{"formula": "TaMo5Ir6", "sg": "Pmm2, #25", "xc": "r2SCAN meta-GGA", "N(E) within ~0.4 eV of E_F [states/eV per atom]": 0.585, "MoIr–TaIr mixing energy (Pmma endmembers as reference) [meV per atom]": -7.516}
{"formula": "Mo5Ir4Rh", "sg": "P4/mmm", "xc": "HSE06 hybrid DFT", "remark": "doubtful: it includes the strain energy of another functional's geometry", "formation energy per atom [eV per atom]": -0.32}
{"formula": "Fe3Pd4Co", "sg": "I4/mmm, #139", "xc": "BEEF-vdW", "magnetic moment per atom [Bohr magnetons per atom]": 1.50}
{"formula": "AuCu5", "sg": "P-62m", "case": "(10-10) surface, 15.6 Å film", "xc": "HSE06 hybrid DFT", "vacuum work function [eV]": 4.29}
{"formula": "VCr2AlB4", "sg": "Pmmm, #47", "case": "tungsten replacing chromium, 1 in 8", "xc": "r2SCAN+SOC", "N(E) within ~0.4 eV of E_F [states/eV per atom]": 0.356}
{"formula": "CoAu2Zn5 (100) surface", "sg": "I4/mmm, #139", "case": "5.9 Å film", "xc": "DFT (PBEsol)", "vacuum work function [eV]": 4.65}
{"formula": "Mg3Ir2Cu", "sg": "C2/m, #12", "case": "gold replacing iridium, 1 in 8", "xc": "r2SCAN-L", "N(E) within ~0.4 eV of E_F [states/eV per atom]": 0.290}
{"formula": "RbScGeCl6 (11-20) surface", "sg": "P312, #149", "case": "13.3 Å film", "xc": "DFT (PBEsol)", "E_vac − E_VBM [eV]": 6.46}
{"formula": "NbWSi2C4", "sg": "P3m1, #156", "case": "boron replacing carbon (next to 1 Si and 3 W), 1 in 16", "xc": "HSE06 hybrid DFT", "N(E) within ~0.4 eV of E_F [states/eV per atom]": 0.243}
{"formula": "ScTiSi", "sg": "P4/nmm, #129", "case": "tantalum replacing titanium, 1 in 8", "xc": "SCAN", "remark": "doubtful: it includes the strain energy of another functional's geometry", "ΔE_sub [eV]": 0.18}
{"formula": "NbO-type WN (110) surface", "case": "9.6 Å film", "xc": "r2SCAN meta-GGA", "surface energy [J/m^2]": 3.57}
{"formula": "NiCu", "sg": "C2/m", "case": "(001) surface, 8.5 Å film", "xc": "vdW-DF-cx", "remark": "doubtful", "spin polarization near E_F [%]": -50.30}
{"formula": "Hf4MoC5", "sg": "R-3m, #166", "case": "neutral carbon self-interstitial, 30-atom cell, from the pure elements", "xc": "r2SCAN meta-GGA", "formation enthalpy [eV]": 4.43}
{"formula": "V2ZnN", "sg": "P6_3/mmc, #194", "case": "neutral missing vanadium atom, 32-atom cell", "xc": "PBEsol+DMFT", "largest screened d-shell local moment in the paramagnetic phase [Bohr magnetons]": 0.408, "max. instantaneous d moment [Bohr magnetons]": 1.893}
{"formula": "Ir2Zn2B", "sg": "P4/mbm, #127", "case": "neutral missing zinc atom, 40-atom cell", "xc": "r2SCAN meta-GGA", "N(E) within ~0.4 eV of E_F [states/eV per atom]": 0.316}
{"formula": "ZrS", "sg": "I4_1md, #109", "case": "hafnium replacing zirconium, 1 in 18", "xc": "r2SCAN meta-GGA", "computed E_gap (HOMO-LUMO) [eV]": 0.156}
{"formula": "Pd6Ga8Al", "sg": "R-3, #148", "case": "neutral gallium self-interstitial, 30-atom cell, from the pure elements", "xc": "PET-MAD-S 1.6 (machine-learned potential)", "formation enthalpy [eV]": 0.96}
{"formula": "Pd2AuSn4 (10-11) surface", "sg": "R-3m, #166", "case": "11.2 Å film", "xc": "optPBE-vdW", "N(E) within ~0.2 eV of E_F [states/eV per atom]": 0.328}
{"formula": "Au5Ag2Cu", "sg": "C2/m, #12", "case": "neutral copper self-interstitial, 32-atom cell, from the pure elements", "xc": "r2SCAN+SOC", "remark": "doubtful: it includes the strain energy of another functional's geometry", "formation enthalpy [eV]": 1.59}
{"formula": "Y4C2Te (11-20) surface", "sg": "R-3m, #166", "case": "5.5 Å film", "xc": "r2SCAN meta-GGA", "surface energy [J/m^2]": 1.21}
{"formula": "wolframite-type GaTaO4", "case": "selenium replacing gallium, 1 in 4", "xc": "r2SCAN meta-GGA", "remark": "doubtful: differences from other cells or methods may come from unequal k-meshes, smearings or other settings", "highest spin magnetic moment among all atomic sites [Bohr magnetons]": 0.261}
{"formula": "MgIn2GeO6", "sg": "R3", "case": "neutral Mg-on-In antisite (site 1 of 2), 40-atom cell, from the pure elements", "xc": "r2SCAN+D3(BJ)-ATM", "formation enthalpy [eV]": 0.03}
{"formula": "YbPb3 (111) surface", "sg": "Pm-3m, #221", "case": "5.6 Å film", "xc": "r2SCAN+SOC", "vacuum work function [eV]": 3.49}
{"formula": "Rb2AgBr3Cl", "sg": "Amm2, #38", "case": "neutral missing chlorine atom, 28-atom cell, from the pure elements", "xc": "HSE06 hybrid DFT", "remark": "doubtful: it includes the strain energy of another functional's geometry", "formation enthalpy [eV]": 0.62}